Task: estimate the r2SCAN shifted to the HSE06 gap result for Sb$_{6}$O$_{7}$(SO$_{4}$)$_{2}$ (Ccc2, no. 37).
Answer: refractive index at 589 nm for light polarized along a 2.03, refractive index along the b axis at 589 nm 2.09 and real part of the refractive index for E ∥ c at 589 nm 2.07

Task: estimate the r2SCAN shifted to the HSE06 gap with spin–orbit coupling result for CsNaTlAs (Imm2).
Answer: refractive index at 589 nm for light polarized along a 3.60, refractive index along the b axis at 589 nm 2.61 and real part of the refractive index for E ∥ c at 589 nm 2.41